With DFT-r2SCAN, we obtain for Ba4IrAg [#15] an EFG V_zz (Ir) of -20.6 ×10²¹ V/m², an EFG asymmetry parameter η at the Ir site of 0.69, a magnitude of e²qQ/h at the Ir site of 407 MHz and a highest zero-field quadrupole resonance frequency of the Ir nuclei of 219 MHz.

Calculations on Hg2USe2 [#12] with r2SCAN+rVV10 yield an EFG V_zz (Hg) of 4.50 ×10²¹ V/m², an EFG asymmetry parameter η at the Hg site of 0.06, a magnitude of e²qQ/h at the Hg site of 42.1 MHz and a highest zero-field quadrupole resonance frequency of the Hg nuclei of 21.1 MHz.

With DFT-r2SCAN, we obtain for ScIr4Ga3 [P4/mmm] an EFG V_zz (Ir) of 9.91 ×10²¹ V/m² and an EFG asymmetry parameter η at the Ir site of 0.29.

With DFT-r2SCAN, we obtain for CaAu2Ga6 [#123] an EFG V_zz (Au) of -24.1 ×10²¹ V/m² and an EFG asymmetry parameter η at the Au site of 0.00.

Calculations on RhPt2Zn3 [#123] with DFT-r2SCAN yield an EFG V_zz (Pt) of -5.70 ×10²¹ V/m² and an EFG asymmetry parameter η at the Pt site of 0.00.

Calculations on Ca2Ni3IrP4 [#115] with DFT-r2SCAN yield an EFG V_zz (Ir) of -13.1 ×10²¹ V/m² and an EFG asymmetry parameter η at the Ir site of 0.00.

Calculations on Sr2IrPd3Sn4 [#115] with DFT-r2SCAN yield an EFG V_zz (Ir) of -3.75 ×10²¹ V/m² and an EFG asymmetry parameter η at the Ir site of 0.00.

Calculations on La2Ir3AuGa4 [#115] with DFT-r2SCAN yield an EFG V_zz (Au) of 12.6 ×10²¹ V/m² and an EFG asymmetry parameter η at the Au site of 0.00.

Calculations on Cu6Au2Zn3 [#2] with DFT-r2SCAN yield an EFG V_zz (Au) of -15.7 ×10²¹ V/m², an EFG asymmetry parameter η at the Au site of 0.87, a magnitude of e²qQ/h at the Au site of 208 MHz and a highest zero-field quadrupole resonance frequency of the Au nuclei of 116 MHz.

With DFT-r2SCAN, we obtain for Ni14PtCu [#38] an EFG V_zz (Pt) of 1.32 ×10²¹ V/m² and an EFG asymmetry parameter η at the Pt site of 0.28.

With DFT-r2SCAN, we obtain for Ca3NiAu [#12] an EFG V_zz (Au) of -13.7 ×10²¹ V/m² and an EFG asymmetry parameter η at the Au site of 0.45.

With DFT-r2SCAN, we obtain for La4InGe [#15] an EFG V_zz (In) of -6.24 ×10²¹ V/m², an EFG asymmetry parameter η at the In site of 0.47, a magnitude of e²qQ/h at the In site of 116 MHz, a highest zero-field quadrupole resonance frequency of the In nuclei of 19.0 MHz, an EFG V_zz (Ge) of 12.6 ×10²¹ V/m² and an EFG asymmetry parameter η at the Ge site of 0.11.

Calculations on Ba4SrIr [C2/c] with DFT-r2SCAN yield an EFG V_zz (Sr) of -0.81 ×10²¹ V/m², an EFG asymmetry parameter η at the Sr site of 0.48, a magnitude of e²qQ/h at the Sr site of 5.98 MHz, a highest zero-field quadrupole resonance frequency of the Sr nuclei of 0.978 MHz, an EFG V_zz (Ir) of 7.55 ×10²¹ V/m² and an EFG asymmetry parameter η at the Ir site of 0.64.

Calculations on Ti4AuZnN2 [#187] with DFT-r2SCAN yield an EFG V_zz (Au) of -38.6 ×10²¹ V/m², an EFG asymmetry parameter η at the Au site of 0.00, a magnitude of e²qQ/h at the Au site of 511 MHz and a highest zero-field quadrupole resonance frequency of the Au nuclei of 255 MHz.

With DFT-r2SCAN, we obtain for Au9InSn2 [#2] an EFG V_zz (Sn) of -3.32 ×10²¹ V/m².

Calculations on LaMg2Au4In [R-3m] with DFT-r2SCAN yield an EFG V_zz (La) of 0.05 ×10²¹ V/m², a magnitude of e²qQ/h at the La site of 0.251 MHz and a highest zero-field quadrupole resonance frequency of the La nuclei of 0.054 MHz.

With DFT-r2SCAN, we obtain for SrPt2Al5 [#71] an EFG V_zz (Pt) of 1.79 ×10²¹ V/m² and an EFG asymmetry parameter η at the Pt site of 0.40.

With DFT-r2SCAN, we obtain for Y3Rh2IrSn3 [#189] an EFG V_zz (Ir) of 6.91 ×10²¹ V/m² and an EFG asymmetry parameter η at the Ir site of 0.00.

With DFT-r2SCAN, we obtain for BaSr2OsO6(O2) [#10] an EFG V_zz (Os) of 14.0 ×10²¹ V/m², an EFG asymmetry parameter η at the Os site of 0.08, a magnitude of e²qQ/h at the Os site of 292 MHz and a highest zero-field quadrupole resonance frequency of the Os nuclei of 146 MHz.

Calculations on Ca2MgZnN [#123] with DFT-r2SCAN yield an EFG V_zz (Zn) of -0.55 ×10²¹ V/m², an EFG asymmetry parameter η at the Zn site of 0.89, a magnitude of e²qQ/h at the Zn site of 1.62 MHz and a highest zero-field quadrupole resonance frequency of the Zn nuclei of 0.436 MHz.

With DFT-r2SCAN, we obtain for AgIrS2 [P2/c] an EFG V_zz (Ir) of 13.4 ×10²¹ V/m², an EFG asymmetry parameter η at the Ir site of 0.16, a magnitude of e²qQ/h at the Ir site of 264 MHz and a highest zero-field quadrupole resonance frequency of the Ir nuclei of 132 MHz.

With DFT-r2SCAN, we obtain for Ca3AuSn3 [#12] an EFG V_zz (Au) of 17.8 ×10²¹ V/m², an EFG asymmetry parameter η at the Au site of 0.21, a magnitude of e²qQ/h at the Au site of 235 MHz and a highest zero-field quadrupole resonance frequency of the Au nuclei of 118 MHz.

With DFT-r2SCAN, we obtain for LaAu2Sn [#194] an EFG V_zz (La) of 0.64 ×10²¹ V/m², a magnitude of e²qQ/h at the La site of 3.18 MHz, an EFG V_zz (Au) of -0.76 ×10²¹ V/m² and an EFG asymmetry parameter η at the Au site of 0.00.

Calculations on Fe4Rh2Pd2Pt [#12] with DFT-r2SCAN yield an EFG V_zz (Pt) of 4.69 ×10²¹ V/m² and an EFG asymmetry parameter η at the Pt site of 0.78.